First-principles data

At the PBEsol level, CuSc₂Y (space group Cmcm) shows a DOS near EF (about ±0.4 eV) of 1.181 states/eV per atom. At the LDA level, In_Ta in 3R-tantalum diselenide (25% In-doped) shows a DOS near EF (about ±0.4 eV) of 0.447 states/eV per atom. According to r²SCAN+SOC, AgB₄Ni₇ (space group Amm2) (distant pair) has a DOS near EF (about ±0.4 eV) of 0.538 states/eV per atom. According to PBEsol, Sr2Ag3GaSn4 (space group P-4m2) (remark: doubtful) has a DOS near EF (about ±0.4 eV) of 0.284 states/eV per atom. According to r²SCAN, W_Ti in NbTaTi (space group P3m1) (substituted fraction x = 1/9) has a DOS near EF (about ±0.4 eV) of 1.354 states/eV per atom. According to r²SCAN, Zn_Al in Al₂CMo₃ (space group P4₁32) (substituted fraction x = 1/16) (remark: doubtful: the cells may differ in a second way, such as a distortion that only some of them made, so their differences needn't come from the stated change) has a DOS near EF (about ±0.4 eV) of 0.597 states/eV per atom. According to r²SCAN, W_Ti (next to 8 Al and 4 Ti) in AgAl₄Ti₃ (space group P2/m) (16.7% W-doped) has a DOS near EF (about ±0.4 eV) of 0.575 states/eV per atom. According to PBEsol, Cr substituting for Fe in FePd3 (space group P63/mmc) (1 in 6) has a DOS near EF (about ±0.4 eV) of 0.983 states/eV per atom, a spin polarization P close to the Fermi level of -11.52 %, a net spin magnetisation per cell of 24.05 μ_B and a largest single-site spin moment (m_max) of 3.316 μ_B. According to MS1, Ta_Sc (15-fold site) in Ni₁₂P₇Sc₂ (space group P6̄) (substituted fraction x = 1/4) has a DOS near EF (about ±0.4 eV) of 0.481 states/eV per atom. At the LDA level, Br_Se (site 1 of 2) in C₃OSc₈Se₄ (space group R3̄m) (substituted fraction x = 1/8) shows a DOS near EF (about ±0.4 eV) of 0.328 states/eV per atom. At the HSE06 level, Ag₇Al (space group Fm3̄m) (remark: doubtful) shows a DOS near EF (about ±0.4 eV) of 0.203 states/eV per atom. At the r²SCAN level, AuSiSr (space group P3̄m1) shows a DOS near EF (about ±0.4 eV) of 0.596 states/eV per atom. According to r²SCAN+rVV10, Co₆Hf₂Si₆Zr (space group Fmmm) has a DOS near EF (about ±0.4 eV) of 0.479 states/eV per atom. According to vdW-DF-cx, GeLa₂Ni₄P₃ (space group P4mm) has a DOS near EF (about ±0.4 eV) of 0.547 states/eV per atom. According to r²SCAN, GaGeSnY₂ (space group P2₁/m) has a DOS near EF (about ±0.4 eV) of 0.468 states/eV per atom. According to PBEsol, Pd_Ni in AgCo₂Ni (space group P4/mmm) (substituted fraction x = 1/8) has a DOS near EF (about ±0.4 eV) of 1.316 states/eV per atom, a spin polarization P close to the Fermi level of -76.99 %, a net spin magnetisation per cell of 31.93 μ_B and a largest single-site spin moment (m_max) of 1.782 μ_B. At the r²SCAN level, neutral V_Pd (site 4 of 5) in AgPd₁₄Sc (space group P4/mmm) (32 atoms per supercell) shows a DOS near EF (about ±0.4 eV) of 1.132 states/eV per atom. At the HSE06+D3(BJ) level, neutral V_Se (site 1 of 2) in PtSeTe (space group C2/m) (36 atoms per supercell) shows a DOS near EF (about ±0.4 eV) of 0.177 states/eV per atom. According to HSE06, a neutral Sb vacancy in Zr6RhSb2 (space group P31m) (27-atom cell) has a DOS near EF (about ±0.4 eV) of 0.694 states/eV per atom. According to r²SCAN, Pd_Ni in GaNi₂Si (space group P4/mmm) (substituted fraction x = 1/16) has a DOS near EF (about ±0.4 eV) of 0.250 states/eV per atom. According to BEEF-vdW, BaLi₂Mg₂Si₂ (space group R3̄m) has a DOS near EF (about ±0.4 eV) of 0.158 states/eV per atom. According to r²SCAN, AuLa₃Ni₈ (space group Cm) has a DOS near EF (about ±0.4 eV) of 0.616 states/eV per atom. At the LDA level, D022 vanadium trialuminide shows a DOS near EF (about ±0.4 eV) of 0.279 states/eV per atom. At the PBEsol level, AgBa₄Ge (space group C2/c) shows a DOS near EF (about ±0.4 eV) of 1.018 states/eV per atom. At the PBEsol level, neutral Ru_Pt (site 2 of 5) in PdPt₁₄Ru (space group P4/mmm) (32 atoms per supercell) shows a DOS near EF (about ±0.4 eV) of 1.473 states/eV per atom. At the vdW-DF level, Ir₂PtZr (space group P4/mmm) shows a DOS near EF (about ±0.4 eV) of 0.568 states/eV per atom. According to r²SCAN, La_Ti in L12 Ir₃Ti (substituted fraction x = 1/8) has a DOS near EF (about ±0.4 eV) of 0.742 states/eV per atom. At the PBEsol level, neutral V_O (next to 2 Mo) in Ba₂MoO₄ (space group I4/mmm) (35 atoms per supercell) shows a DOS near EF (about ±0.4 eV) of 0.471 states/eV per atom. According to optB88-vdW, C_N (3-fold site) in hexagonal ditungsten trinitride (substituted fraction x = 1/24) has a DOS near EF (about ±0.4 eV) of 0.400 states/eV per atom. According to vdW-DF-cx, neutral V_Ag (site 3 of 3) in Ag₅Cu₂ (space group I4/mmm) (35 atoms per supercell) has a DOS near EF (about ±0.4 eV) of 0.271 states/eV per atom. At the HSE06+D3(BJ) level, Rh_Zr in CdI2-type zirconium ditelluride (substituted fraction x = 1/9) shows a DOS near EF (about ±0.4 eV) of 0.163 states/eV per atom. According to GFN1-xTB (tight binding), C₆Ge₅Si₃ (space group Cm) has a DOS near EF (about ±0.4 eV) of 0.123 states/eV per atom.